| Compound | Case | Theory | Remark | Result |
|---|---|---|---|---|
| free-standing (100) slab of monoclinic (P21/c) ZrO2 with 6 cation layers | with 1 × (3 O replaced by 2 N) on each face per 28 Å² cell | r2SCAN+rVV10 | not checked against measurements | ⟨q_Bader⟩ of cations in cation layer 1 (surface layer = 1, average of both faces) 2.39 e; ⟨q_Bader⟩ of cations in cation layer 2 (surface layer = 1, average of both faces) 2.59 e; ⟨q_Bader⟩ of cations in cation layer 3 (surface layer = 1, average of both faces) 2.67 e |
| a free-standing (001) film of 2 cation layers cut from polar orthorhombic (Pca21) HfO2 | polar axis c, with 1 × (OH⁻ added on the positive face and H⁺ added on the negative face) per 26 Å² cell | r2SCAN+rVV10 | not checked against measurements | mean Bader charge of the cations in cation layer 1 from the face the polarization points toward 2.62 e; mean Bader charge of the cations in cation layer 2 from the face the polarization points toward 2.62 e |
| slab model of the tetragonal Hf0.5Zr0.5O2 (101) surface (P42/nmc, free-standing, 8 cation layers) | indexed on a 3.6 × 3.6 × 5.2 Å cell, Hf and Zr in alternate planes, bare | r2SCAN+rVV10 | not checked against measurements | ⟨q_Bader⟩ of cations in cation layer 1 (surface layer = 1, average of both faces) 2.67 e; ⟨q_Bader⟩ of cations in cation layer 2 (surface layer = 1, average of both faces) 2.69 e; ⟨q_Bader⟩ of cations in cation layer 3 (surface layer = 1, average of both faces) 2.68 e; ⟨q_Bader⟩ of cations in cation layer 4 (surface layer = 1, average of both faces) 2.68 e |